First-principles data

1. lone Ru adatom on Ru(0001) strained biaxially by −3%: transition-state theory on r²SCAN+rVV10 (remark: not checked against measurements; functionals disagree on its spin) rate per path of hopping in the easiest direction (25 °C) 1.2e+07 s⁻¹, rate per path of hopping in the easiest direction (100 °C) 1.4e+08 s⁻¹, rate per path of hopping in the easiest direction (250 °C) 2.2e+09 s⁻¹, rate per path of hopping in the easiest direction (400 °C) 1.1e+10 s⁻¹
2. gas-phase dissociation TaMeCl → TaCl + CH3: PBE0-D3(BJ)//ωB97X-D3(BJ) (remark: not checked against measurements; includes a large, rough spin-orbit shift; a ground state's spin is unsure) bond dissociation energy at 0 K 3.20 eV
3. H-covered (0001) surface of the 4H polytype of SiC, with bilayer steps, reaction H* + H* → H2(g) (recombinative desorption) at two neighbouring atoms of a step's edge (C-H and C-H), A = 2.62 nm² per surface cell: r²SCAN+rVV10 (remark: not checked against measurements; its electronic state is in doubt) reaction energy (to the adsorbed products, before desorption) 4.11 eV, desorption energy of the gaseous product 0.05 eV
4. an extra Mn atom in amorphous SiO2, charge 0, mean over cells' lowest sites: HSE06 on r²SCAN geometries (remark: not checked against measurements; a learned potential made the glass) solution energy (against a free Mn atom) -0.42 eV
5. clean Mo(110) surface, C atom (in C2H5; bonded to 3 H and C, and to Mo of the surface) of the adsorbed product of the step ZnEt2 → ZnEt* + Et*, adsorbed at an areal density of 0.89/nm²: r²SCAN on r²SCAN+rVV10 geometries (remark: the product may have lower forms) Bader charge of C (ground state) -0.04 e, Bader charge of C (with the core hole, counting its charge) -1.11 e, adsorbate's gain of Bader electrons with the core hole (which overstates the charge transfer) 0.60
6. hcp osmium, (11-20) surface orientation, in-plane transport direction orthogonal to [0001], no grain boundaries, purely diffuse surface scattering: r²SCAN + a Boltzmann size-effect model (remark: not checked against measurements) square-wire resistivity at 295 K (5 nm wide) 20.7 μΩ cm, square-wire resistivity at 295 K (10 nm wide) 14.3 μΩ cm, square-wire resistivity at 295 K (20 nm wide) 11.2 μΩ cm
7. hydroxylated monoclinic HfO2(-111), with 2.3 terminal OH and 2.3 bridging OH per nm², Si atom (in Cl5Si2; bonded to 2 Cl and Si, and to O of the surface) of reacted Si2Cl6 (split into Cl5Si2 (on Hf and O) and Cl (on Hf)), coverage 0.76 per nm²: r²SCAN on r²SCAN+rVV10 geometries (remark: other products may be lower) Bader charge of Si (ground state) 2.22 e, Bader charge of Si (with the core hole, counting its charge) 1.64 e, adsorbate's gain of Bader electrons with the core hole (which overstates the charge transfer) 0.31
8. clean (001) surface of C54-TiSi2, reaction Hf(OiPr)4 → Hf(OiPr)3* + OiPr* (with further changes of bonds; Hf(OiPr)4 = tetraisopropoxohafnium), 1.57 nm² surface unit cell, gas-phase pressure of 10 Pa: transition-state theory on r²SCAN+rVV10 (remark: this method missed its lab check on sticking probabilities; a higher saddle may lie on the way; a lower path may exist; includes a rearrangement of the surface; other bonds change too; the slab has a lower form) log10 of the prefactor of the reaction from the adsorbed state in s⁻¹ (250 °C) 12.6, log10 of the rate constant of the reaction from the adsorbed state in s⁻¹ (250 °C) 4.6